First-principles data

Q: What does DFT-HSE06 give for sodium silver niobium oxide (NaAgNb6O16) [C2] (remark: doubtful: it includes the strain energy of another functional's geometry)?
A: The formation energy referenced to the C2/c phases of AgNb3O8 and NaNb3O8 is 1.000 meV/atom.